DFT results

| Crystal | Symmetry | Functional | Density of states within about 0.2 eV of the Fermi level [states/eV per atom] |
|---|---|---|---|
| CaLiGa3 | #119 | DFT (PBEsol) | 0.355 |